Calculated properties

Within HSE06, Li3Sn in Fm-3m (3 GPa) is found to have a mean density of states in a window of roughly ±0.2 eV centred on E_F of 0.263 states/eV per atom and a mean Fermi speed of 9.857 10⁵ m/s.